{"compound": "CoFe2(11-20) slab", "space_group": "P-6m2", "system": "3.6 Å thick film", "method": "PET-OMat-S (machine-learned potential)", "E_surf [J/m²]": 2.43}
{"compound": "ZrHf2SiC4(11-20) slab", "space_group": "P3m1", "system": "5.2 Å thick film", "method": "HSE", "E_surf [J/m²]": 1.88}
{"compound": "IrZrHf2N(1 1 0) slab", "space_group": "Cmcm", "system": "6.2 Å thick film", "method": "GGA-PBEsol", "E_surf [J/m²]": 2.22}
{"compound": "Pb2CsF5(1 0 0) slab", "space_group": "I4/mmm", "system": "11.8 Å thick film", "method": "GGA-PBEsol", "remark": "doubtful: the cell's symmetry or starting geometry may have kept it from a lower structure", "E_surf [J/m²]": 0.24}
{"compound": "Rh2BaSb(10-10) slab", "space_group": "R-3m", "system": "3.9 Å thick film", "method": "GGA-PBEsol", "E_surf [J/m²]": 1.12}
{"compound": "SnIn2ZnSb4(1 0 0) slab", "space_group": "I-42m", "system": "16.0 Å thick film", "method": "LDA", "remark": "doubtful: it includes the strain energy of another functional's geometry", "E_surf [J/m²]": 0.82}
{"compound": "Ni2Sc3Mg(1 1 0) slab", "space_group": "P4/mmm", "system": "8.9 Å thick film", "method": "r²SCAN+rVV10", "E_surf [J/m²]": 1.41}
{"compound": "AlHg2AgSe4(1 0 0) slab", "space_group": "I-42m", "system": "12.0 Å thick film", "method": "GGA-PBEsol", "E_surf [J/m²]": 0.33}
{"compound": "Ta3Zr2Si4(0 1 0) slab", "space_group": "P21/c", "system": "10.2 Å thick film", "method": "r²SCAN", "E_surf [J/m²]": 2.64}
{"compound": "W2B3(0 1 0) slab", "space_group": "Imm2", "system": "12.3 Å thick film", "method": "r²SCAN+SOC", "remark": "doubtful: it includes the strain energy of another functional's geometry", "E_surf [J/m²]": 3.49}
{"compound": "Ta3W2Mo2", "space_group": "P-1", "system": "(100) surface, 8.1 Å film", "method": "r²SCAN", "E_surf [J/m²]": 3.27}
{"compound": "Zr5C4N(0 1 0) slab", "space_group": "Immm", "system": "4.6 Å thick film", "method": "GGA-PBEsol", "E_surf [J/m²]": 1.89}
{"compound": "Pd3Co(1 0 0) slab", "space_group": "I4/mmm", "system": "5.7 Å thick film", "method": "LDA", "remark": "doubtful: it includes the strain energy of another functional's geometry", "E_surf [J/m²]": 2.28}
{"compound": "RhTi3(0 0 1) slab", "space_group": "Cmcm", "system": "17.5 Å thick film", "method": "HSE", "remark": "doubtful: it includes the strain energy of another functional's geometry", "E_surf [J/m²]": 2.29}
{"compound": "Al2CuRu3(10-10) slab", "space_group": "P-3m1", "system": "10.9 Å thick film", "method": "HSE", "remark": "doubtful: it includes the strain energy of another functional's geometry", "E_surf [J/m²]": 2.33}
{"compound": "Zn5Pd(0 1 0) slab", "space_group": "Amm2", "system": "8.4 Å thick film", "method": "r²SCAN", "E_surf [J/m²]": 1.01}
{"compound": "FeTlBr3(0 0 1) slab", "space_group": "Pnma", "system": "7.5 Å thick film", "method": "r²SCAN", "E_surf [J/m²]": 0.13}
{"compound": "α-CaF2(3 1 1) slab", "system": "16.3 Å thick film", "method": "vdW-DF3-opt2", "remark": "doubtful: it includes the strain energy of another functional's geometry", "E_surf [J/m²]": 1.11, "expt.": "CaF2 (fluorite, Fm-3m): surface energy = 0.45 J/m² (controlled cleavage)"}
{"compound": "AgMgCl3(10-10) slab", "space_group": "P-31m", "system": "17.0 Å thick film", "method": "r²SCAN", "E_surf [J/m²]": 0.25}
{"compound": "MgSr2Sb2(1 1 0) slab", "space_group": "Cmc21", "system": "9.2 Å thick film", "method": "PET-MAD-S 1.6 (machine-learned potential)", "E_surf [J/m²]": 0.85}
{"compound": "Ga2Mg4N(1 1 0) slab", "space_group": "I41/amd", "system": "7.5 Å thick film", "method": "r²SCAN", "E_surf [J/m²]": 1.28}
{"compound": "MgYPt2Si2", "space_group": "P-3m1", "system": "(11-20) surface, 8.4 Å film", "method": "HSE", "remark": "doubtful: it includes the strain energy of another functional's geometry", "E_surf [J/m²]": 1.50}
{"compound": "Rb2MgCl2I2", "space_group": "I4/mmm", "system": "(100) surface, 10.2 Å film", "method": "GGA-PBEsol", "E_surf [J/m²]": 0.19}
{"compound": "Zr3CAs(1 1 0) slab", "space_group": "Cmcm", "system": "10.0 Å thick film", "method": "HISS", "remark": "doubtful: it includes the strain energy of another functional's geometry", "E_surf [J/m²]": 2.40}